A Zn atom (bonded to 6 O; 3.60 Å from the defect) at interstitial H (charge -1; as H on metal; nearest metals Ga at 1.5 Å, Zn at 2.4 Å, Ga at 2.5 Å, Ga at 2.9 Å and Ga at 3.3 Å) in amorphous GaZnO_x (Ga/Zn = 2/1) was studied in LAK on r2SCAN geometries (remark: such values missed their lab check; a learned potential made the glass; usually not the lowest form at this charge), where its ⁶⁷Zn NQCC (C_Q) equals -24.3 MHz.

A Zn atom (bonded to 4 O at 1.94 to 2.04 Å) in amorphous In-Ga-Zn oxide (In:Ga:Zn = 3:2:1) (defect-free, quenched sample 3) was studied in LAK on r2SCAN geometries (remark: such values missed their lab check; a learned potential made the glass), where its ⁶⁷Zn NQCC (C_Q) equals 9.2 MHz.

A Zn atom (bonded to 4 O; 2.54 Å from the defect) at an O vacancy with one H 2.2 Å away (charge -1; as H on metal; the missing O was bonded to 4 Zn; the metals nearest to the vacant site are Zn at 1.6 Å, Zn at 1.6 Å, Zn at 1.9 Å, Zn at 2.3 Å and Zn at 3.4 Å) in amorphous InZnO_x (In/Zn = 1/5) was studied in HSE06 on r2SCAN geometries (remark: such values missed their lab check; a learned potential made the glass; it may ionize in a larger cell; metals trap two of the electrons, and in HSE06 such forms are almost never as stable as charge +1), where its ⁶⁷Zn NQCC (C_Q) equals 24.4 MHz.

Within r2SCAN with semicore states, a Zn atom (bonded to 4 O at 1.92 to 2.19 Å) in amorphous In-Zn oxide (In:Zn = 1:2) (defect-free, quenched sample 6) (remark: such values missed their lab check; a learned potential made the glass) is found to have a ⁶⁷Zn NQCC (C_Q) of -23.2 MHz.

Within LAK on r2SCAN geometries, a Zn atom (bonded to 4 O at 1.90 to 2.13 Å) in a-In–Ga–Zn–O with cation ratio In:Ga:Zn = 5:1:6 (defect-free, quenched sample 5) (remark: such values missed their lab check; a learned potential made the glass) is found to have a ⁶⁷Zn NQCC (C_Q) of 25.4 MHz.

A Zn atom (bonded to 4 O; 3.75 Å from the defect) at an O vacancy (charge 0; the missing O was bonded to 3 In and 1 Zn; nearest metals In at 1.7 Å, Zn at 1.9 Å, In at 2.5 Å, In at 2.6 Å and In at 3.2 Å) in a-In–Ga–Zn–O with cation ratio In:Ga:Zn = 2:1:3 was studied in HSE06 on r2SCAN geometries (remark: such values missed their lab check; a learned potential made the glass; includes a lasting rearrangement of the glass), where its ⁶⁷Zn NQCC (C_Q) equals -23.4 MHz.

Within r2SCAN with semicore states, a Zn atom (bonded to 4 O at 1.90 to 2.28 Å) in a-In–Ga–Zn–O with cation ratio In:Ga:Zn = 1:1:2 (defect-free, quenched sample 8) (remark: such values missed their lab check; a learned potential made the glass) is found to have a ⁶⁷Zn NQCC (C_Q) of 36.7 MHz.

A Zn atom (neighbours O at 1.92, 1.96, 2.05 and 2.13 Å; nearest metal Zn at 2.59 Å; 3.98 Å from the defect) at interstitial H (charge +1; as a hydroxyl; nearest metals Zn at 2.3 Å, Zn at 2.4 Å, Ga at 2.5 Å, Zn at 2.6 Å and Ga at 2.7 Å) in a-In–Ga–Zn–O with cation ratio In:Ga:Zn = 1:3:6 was studied in LAK on r2SCAN geometries (remark: such values missed their lab check; a learned potential made the glass; the sign means little, as η is near 1), where its ⁶⁷Zn NQCC (C_Q) equals 22.0 MHz and its asymmetry parameter of the nuclear quadrupole interaction equals 0.94.

Within LAK on r2SCAN geometries, a Zn atom (bonded to 4 O; 3.24 Å from the defect) at an O vacancy (charge +2; the missing O was bonded to 2 Ga and 1 Zn; nearest metals Zn at 2.3 Å, Ga at 2.9 Å, Ga at 2.9 Å, Zn at 3.0 Å and Zn at 3.2 Å) in amorphous Ga-Zn oxide (Ga:Zn = 1:5) (remark: such values missed their lab check; a learned potential made the glass; includes a lasting rearrangement of the glass; the sign means little, as η is near 1) is found to have a ⁶⁷Zn NQCC (C_Q) of 31.6 MHz.

A Zn atom (bonded to 4 O at 1.96 to 2.03 Å) in amorphous GaZnO_x (Ga/Zn = 1/1) (defect-free, quenched sample 3) was studied in LAK on r2SCAN geometries (remark: such values missed their lab check; a learned potential made the glass), where its ⁶⁷Zn NQCC (C_Q) equals -13.3 MHz.

A Zn atom (bonded to 4 O at 1.94 to 2.05 Å) in a-In–Ga–Zn–O with cation ratio In:Ga:Zn = 4:1:1 (defect-free, quenched sample 7) was studied in LAK on r2SCAN geometries (remark: such values missed their lab check; a learned potential made the glass), where its ⁶⁷Zn NQCC (C_Q) equals 15.6 MHz.

Within LAK on r2SCAN geometries, a Zn atom (bonded to 4 O at 1.91 to 2.03 Å) in amorphous GaZnO_x (Ga/Zn = 1/2) (defect-free, quenched sample 7) (remark: such values missed their lab check; a learned potential made the glass; the sign means little, as η is near 1) is found to have a ⁶⁷Zn NQCC (C_Q) of 21.2 MHz.

A Zn atom (bonded to 4 O; 3.29 Å from the defect) at an O vacancy with one H 2.7 Å away (charge -1; as H on metal; the missing O was bonded to 1 Ga and 2 Zn; the metals nearest to the vacant site are Ga at 1.4 Å, Zn at 1.8 Å, Ga at 2.9 Å, Zn at 3.4 Å and Ga at 3.7 Å) in a-InGaZnO4 at a low density of 5.53 g/cm³ was studied in DFT (r2SCAN) (remark: such values missed their lab check; a learned potential made the glass; metals trap two of the electrons, and in HSE06 such forms are almost never as stable as charge +1), where its ⁶⁷Zn NQCC (C_Q) equals 28.8 MHz and its asymmetry parameter of the nuclear quadrupole interaction equals 0.73.

Within LAK on r2SCAN geometries, a Zn atom (bonded to 4 O; 3.93 Å from the defect) at an O vacancy holding one H (charge -1; as H on metal; the missing O was bonded to 3 In and 1 Ga; nearest metals In at 2.0 Å, Ga at 2.1 Å, In at 2.2 Å, In at 2.2 Å and Zn at 3.3 Å) in a-In–Ga–Zn–O with cation ratio In:Ga:Zn = 3:1:2 (remark: such values missed their lab check; a learned potential made the glass; it may ionize in a larger cell; metals trap two of the electrons, and in HSE06 such forms are almost never as stable as charge +1; the sign means little, as η is near 1) is found to have a ⁶⁷Zn NQCC (C_Q) of -11.0 MHz.

Within DFT (r2SCAN), a Zn atom (bonded to 5 O; to 4 O without the defect; 2.95 Å from the defect) at interstitial H (charge -1; as a hydroxyl; nearest metals Ga at 2.4 Å, Ga at 2.6 Å, Zn at 2.6 Å, Ga at 2.7 Å and Zn at 2.9 Å) in amorphous GaZnO_x (Ga/Zn = 5/1) (remark: such values missed their lab check; a learned potential made the glass; metals trap two of the electrons; includes a lasting rearrangement of the glass; the sign means little, as η is near 1) is found to have a ⁶⁷Zn NQCC (C_Q) of -19.5 MHz and an asymmetry parameter of the nuclear quadrupole interaction of 0.92.

Within HSE06 on r2SCAN geometries, a Zn atom (bonded to 4 O; 2.92 Å from the defect) at an O vacancy with one H 3.5 Å away (charge -1; as H on metal; the missing O was bonded to 3 In and 1 Zn; the metals nearest to the vacant site are In at 1.9 Å, In at 2.2 Å, In at 2.2 Å, In at 2.4 Å and Zn at 2.9 Å) in a-In–Ga–Zn–O with cation ratio In:Ga:Zn = 4:2:3 (remark: such values missed their lab check; a learned potential made the glass; it may ionize in a larger cell; metals trap two of the electrons, and in HSE06 such forms are almost never as stable as charge +1) is found to have a ⁶⁷Zn NQCC (C_Q) of 18.0 MHz.

A Zn atom (bonded to 4 O at 1.92 to 2.05 Å) in amorphous InZnO_x (In/Zn = 1/3) (defect-free, quenched sample 6) was studied in LAK on r2SCAN geometries (remark: such values missed their lab check; a learned potential made the glass), where its ⁶⁷Zn NQCC (C_Q) equals -17.4 MHz.

A Zn atom (bonded to 4 O; 3.88 Å from the defect) at interstitial H (charge +1; as a hydroxyl; nearest metals In at 2.6 Å, In at 2.7 Å, In at 3.0 Å, In at 3.1 Å and In at 3.1 Å) in amorphous InZnO_x (In/Zn = 2/1) was studied in HSE06 on r2SCAN geometries (remark: such values missed their lab check; a learned potential made the glass; includes a lasting rearrangement of the glass), where its ⁶⁷Zn NQCC (C_Q) equals -20.1 MHz.

A Zn atom (bonded to 6 O; 3.80 Å from the defect) at an O vacancy holding one H (charge +1; as H on metal; the missing O was bonded to 1 In and 3 Zn; nearest metals Zn at 2.0 Å, In at 2.2 Å, Zn at 2.3 Å, In at 3.0 Å and Zn at 3.1 Å) in amorphous InZnO_x (In/Zn = 1/1) was studied in DFT (r2SCAN) (remark: such values missed their lab check; a learned potential made the glass; includes a lasting rearrangement of the glass), where its ⁶⁷Zn NQCC (C_Q) equals 8.9 MHz and its asymmetry parameter of the nuclear quadrupole interaction equals 0.58.

A Zn atom (bonded to 4 O; 3.40 Å from the defect) at an O vacancy holding one H (charge +1; as H on metal; the missing O was bonded to 1 Ga and 2 Zn; nearest metals Ga at 1.8 Å, Zn at 2.1 Å, Zn at 2.8 Å, Zn at 3.2 Å and Zn at 3.3 Å) in a-In–Ga–Zn–O with cation ratio In:Ga:Zn = 1:1:4 was studied in LAK on r2SCAN geometries (remark: such values missed their lab check; a learned potential made the glass; the sign means little, as η is near 1), where its ⁶⁷Zn NQCC (C_Q) equals -17.2 MHz.

A Zn atom (bonded to 5 O at 1.97 to 2.24 Å) in amorphous InZnO_x (In/Zn = 5/1) (defect-free, quenched sample 7) was studied in r2SCAN with semicore states (remark: such values missed their lab check; a learned potential made the glass), where its ⁶⁷Zn NQCC (C_Q) equals -17.7 MHz.

Within HSE06 on r2SCAN geometries, a Zn atom (bonded to 4 O; 3.35 Å from the defect) at an O vacancy with one H 3.0 Å away (charge -1; as H on metal; the missing O was bonded to 1 Ga and 2 Zn; the metals nearest to the vacant site are Ga at 1.6 Å, Zn at 1.7 Å, Zn at 2.0 Å, Zn at 3.0 Å and Zn at 3.2 Å) in amorphous In-Ga-Zn oxide (In:Ga:Zn = 5:1:3) (remark: such values missed their lab check; a learned potential made the glass; it may ionize in a larger cell; metals trap two of the electrons, and in HSE06 such forms are almost never as stable as charge +1) is found to have a ⁶⁷Zn NQCC (C_Q) of 17.2 MHz.

Within LAK on r2SCAN geometries, a Zn atom (bonded to 4 O at 1.86 to 2.08 Å) in a-In–Ga–Zn–O with cation ratio In:Ga:Zn = 2:3:1 (defect-free, quenched sample 3) (remark: such values missed their lab check; a learned potential made the glass; the sign means little, as η is near 1) is found to have a ⁶⁷Zn NQCC (C_Q) of -23.5 MHz.